crystal & symmetry & theory & remark & area-normalized bulk ballistic conductance G_bal/A along [10-10] at 300 K [×10¹⁵ S/m²] \\
\hline
titanium & No. 194 & PBEsol on rescaled r²SCAN geometries & not checked against measurements & 0.630 \\